First-principles data

Cd1 Hg4 S5 in I-4 by PBEsol => energy of formation -0.26 eV per atom
Sc2BiTe in R-3m, (11-20) surface, 6.2 Å film by r2SCAN => mean distance to the nearest neighbour 2.891 Å, distance between the film's outermost nuclei 4.673 Å, shortest distance between two atoms 2.778 Å
In1 Ir4 Sb3 Sr2 in P-4m2, neutral vacancy on the antimony sublattice (VSb) (5-fold site), 40-atom cell by r2SCAN => mean outward shift of the defect site's first shell of neighbours -0.083 Å, largest shift of a host atom 0.272 Å
Ca2 Ga3 Ru1(10-10) surface in P6_3/mmc, 4.7 Å film by MS-B86bl => density of states within about 0.2 eV of the Fermi level 0.731 states/eV per atom